Calculated properties

r²SCAN gives Pd substituting for Rh in Hf2RuRh (Fm-3m) (1 in 8) an electronic DOS in a window of about ±0.4 eV centered on the Fermi energy of 0.679 states/eV per atom. r²SCAN gives a neutral Sn interstitial in AuInSn (Cm) (36-atom cell, from the pure elements) an energy of formation of 1.95 eV. PBEsol+D3 gives Li2SnF6 (#150) (remark: doubtful: it includes the strain energy of another functional's geometry) a ΔE_f of -2.77 eV/atom. AM05 gives HfSnO4 (#113) a theoretical largest gap near E_F of 2.653 eV and a theoretical occupied-unoccupied gap of 2.653 eV. LDA predicts that a 2D sheet of Sc2S3 (#164) (3 layers) has an ionization potential (IP) of 7.05 eV. BEEF-vdW gives stannite Cu2ZnGeSe4 a theoretical largest gap near E_F of 0.232 eV and a theoretical occupied-unoccupied gap of 0.000 eV. When Cu2ZnGeSe4 (phase not stated) is measured, the band gap is 1.63 eV (direct). HSE06 predicts that ZrTiPt2Pd4 (#123) (remark: doubtful: the average over energy may be far from the value at the Fermi level itself, and can even change the other way) has an electronic DOS in a window of about ±0.4 eV centered on the Fermi energy of 0.280 states/eV per atom. HSE06 predicts that a (100) slab of PbFCl-type NdSeF (4.0 Å film) has a CBM depth below vacuum of 3.69 eV. PBEsol gives La6In2Al (#189) an incompressibility of 44 GPa. r²SCAN gives HfO2 (#137) (remark: doubtful: two programs disagree under PBEsol) an average nearest-neighbor distance ⟨d_NN⟩ of 2.051 Å and an average distance d_avg from Hf to the 4 nearest atoms of 2.051 Å. SevenNet-l3i5 (machine-learned potential) gives the neutral Ba self-interstitial in Ba3CaTe4 (#13) (32-atom cell, from the pure elements) an energy of formation of -0.01 eV. optB86b-vdW predicts that a Ta substitutional on Zr in Zr2AgS4 (#141) (1 in 8) has an electronic DOS in a window of about ±0.4 eV centered on the Fermi energy of 0.370 states/eV per atom. rev-vdW-DF2 gives La3LuO4Bi4S8 (I4mm) an excess enthalpy over a mechanical mixture of P4/nmm LuOBiS2 and P4/nmm LaOBiS2 of 4.203 meV atom⁻¹. HSE06 predicts that Ga8PAs6Sb (#6) has a theoretical largest gap near E_F of 0.945 eV and a theoretical occupied-unoccupied gap of 0.945 eV. mBEEF gives a (100) slab of MgHg4STe4 (#44) (9.1 Å film) (remark: doubtful: it includes the strain energy of another functional's geometry) a surface energy γ of 0.18 J/m². r2SCAN+rVV10 gives a Nb substitutional on Sn in CaSnO3 (#62) (1 in 8) (remark: doubtful: it includes the strain energy of another functional's geometry) a substitution energy of -2.25 eV. LDA gives a 2D sheet of Mo2Se3Te (#10) (3 layers) (remark: doubtful) an ionization potential (IP) of 5.32 eV. HSE06+D3(BJ) gives Bi5SbS3Te6 (#8) a theoretical direct band gap of 0.847 eV and a directionally averaged hole effective mass (harmonic mean) of 0.564 m_0. r²SCAN predicts that a Cl substitutional on O (next to 2 Zr) in Ba3Zr2TaO9 (#164) (1 in 18) has a substitution energy of 4.39 eV. PBEsol predicts that MnMo5Ru2C4N4 (P3m1) (close pair) has an electronic DOS in a window of about ±0.4 eV centered on the Fermi energy of 0.554 states/eV per atom. r²SCAN gives a neutral Cu interstitial in TlGeSbBr6 (P312) (27-atom cell) a maximum host-atom displacement of 0.452 Å. PBEsol predicts that a (11-20) slab of Y4N3 (#166) (3.5 Å film) has an E_vac − E_F of 2.81 eV. r²SCAN gives Ge substituting for Ga in Mg4In5Ga (P4/mmm) (1 in 4) an electronic DOS in a window of about ±0.4 eV centered on the Fermi energy of 0.356 states/eV per atom. PBEsol gives a (100) slab of Be2SnSiP4 (#82) (10.5 Å film) an E_vac − E_F of 4.94 eV.